{"formula": "Co2Si3", "sg": "#164", "xc": "DFT-PBEsol", "mean density of states in a window of roughly ±0.2 eV centred on EF [states/eV per atom]": 0.309}
{"formula": "D019 WCo3", "sg": "#194", "case": "AFM, alternating (0001) planes", "xc": "TM", "mean density of states in a window of roughly ±0.2 eV centred on EF [states/eV per atom]": 0.965, "maximum local spin moment [μB]": 0.090}
{"formula": "Mg4Pt3Al", "sg": "#123", "xc": "AM05", "mean density of states in a window of roughly ±0.2 eV centred on EF [states/eV per atom]": 0.318}
{"formula": "MnRh2In", "sg": "P4/mmm", "case": "+2% biaxial strain in the (001) plane", "xc": "DFT-r2SCAN", "mean density of states in a window of roughly ±0.2 eV centred on EF [states/eV per atom]": 0.386, "avg. Fermi velocity vF [10⁵ m/s]": 4.715, "DOS spin polarization near EF [%]": 32.58, "maximum local spin moment [μB]": 4.098, "energy difference ΔE with respect to the unstrained lattice [meV/atom]": 8.796, "average in-plane stress (tensile positive) [GPa]": 4.603}
{"formula": "Ag2Cu2CrTe4", "sg": "#12", "case": "with the lattice vectors of Na2Cu2CrTe4", "xc": "DFT-r2SCAN", "mean density of states in a window of roughly ±0.2 eV centred on EF [states/eV per atom]": 0.304, "DOS spin polarization near EF [%]": 11.18, "maximum local spin moment [μB]": 3.410}
{"formula": "Ni3S2", "sg": "#63", "xc": "AM05", "mean density of states in a window of roughly ±0.2 eV centred on EF [states/eV per atom]": 0.820}
{"formula": "MnNiGa2", "sg": "#123", "xc": "DFT-PBEsol", "mean density of states in a window of roughly ±0.2 eV centred on EF [states/eV per atom]": 0.433, "avg. Fermi velocity vF [10⁵ m/s]": 4.135, "DOS spin polarization near EF [%]": -26.73, "modulus of rigidity (Hill average) [GPa]": 71.68, "Young's modulus (Voigt–Reuss–Hill average) [GPa]": 187.7, "single-crystal elastic constant C11 [GPa]": 274.2}
{"formula": "Ti5Pt", "sg": "#65", "case": "+3% [010] uniaxial strain", "xc": "WC", "mean density of states in a window of roughly ±0.2 eV centred on EF [states/eV per atom]": 1.238}
{"formula": "Zr3NbMg2C2", "sg": "#156", "xc": "N12", "mean density of states in a window of roughly ±0.2 eV centred on EF [states/eV per atom]": 0.873}
{"formula": "Sc5P4S", "sg": "#139", "xc": "DFT-PBEsol", "mean density of states in a window of roughly ±0.2 eV centred on EF [states/eV per atom]": 0.202}
{"formula": "CaCuAs", "sg": "P63/mmc", "xc": "DFT (LDA)", "mean density of states in a window of roughly ±0.2 eV centred on EF [states/eV per atom]": 0.149}
{"formula": "Ti2GaC", "sg": "#160", "case": "+2% [1-100] uniaxial strain", "xc": "HISS+SOC", "mean density of states in a window of roughly ±0.2 eV centred on EF [states/eV per atom]": 0.212, "avg. Fermi velocity vF [10⁵ m/s]": 6.291}